Calculated properties

zinc-blende GaAs (F-43m), Zn on Ga's site next to a vacancy of As, charge +1, spin 1/2, about Cs symmetry
functional: HSE06
remark: this charge is never the stable one
net spin on all the As atoms: 0.25 electrons
net spin on all the Ga atoms: 0.70 electrons
net spin on all the Zn atoms: 0.04 electrons